First-principles data

formula & symmetry & functional & remark & ΔE$_{mix}$ vs. R$\bar{3}$m RaSrS$_2$ and R$\bar{3}$m RaSrO$_2$ [meV/atom] \\
\hline
Ra3Sr3S2O4 & P-1 & DFT (PBEsol) & doubtful: the cell and its end members may not have kept one structure & 96.95 \\